Simulation summary

Formula  Space group  System  Theory  Remark  Quadrupole coupling eQVzz/h of ²⁷Al [MHz]  Net spin on the atom (in its Voronoi cell) [electrons]
wurtzite aluminium nitride  #186  Ge-on-Al substitution complexed with a Zr-on-Al substitution, charge +1, spin 1/2, about Cs symmetry, nucleus: Al with 4 N at 1.87 to 1.93 Å, 3.0 Å from the atom with the most spin  DD-PBE0 on HSE06 geometries  this charge is never the stable one  -3.54  0.010